Calculated properties

a-SiO₂ with an OH site density of 4.1 sites/nm², methoxo(methyl)bis(methylcyclopentadienyl)hafnium adsorbed on a full inhibitor layer of butylphosphonic acid (bound by BuPO3H2 + OH* → PC4H10O3* + H2O; 3.4 per nm²), surface cell area 1.45 nm², p = 10 Pa
functional: transition-state theory on optB88-vdW//r²SCAN+rVV10
remark: not checked against measurements; one patch of a glass that a learned potential made; the slab has a lower form; with estimated vibrations
log10 of the equilibrium fractional coverage of the molecular (non-dissociated) precursor state at 250 °C, ignoring its reactions: -3.8

aqueous-phase rupture of the Si–O linkage by the HF₂⁻ ion in aluminum silicate modeled as the cluster Si(OH)₃-OAl(OH)₂(H₂O), 3 additional explicit water molecules, 1 M etchant, associative mechanism
functional: ωB97M-V/SMD//B3LYP-D4
remark: this method missed its lab check; the change with temperature is unreliable; the metal has fewer neighbors than in many solids, so may react far more easily than its film; the metal may hold too few waters; forms with a further bridge, which can be much lower, were left out
ΔG‡ at 80 °C (maximum rise in G from the reactants or any prior minimum): 53.6 kJ/mol
log10 of the Eyring rate constant per bond (s⁻¹) at 80 °C and 1 M etchant: 4.9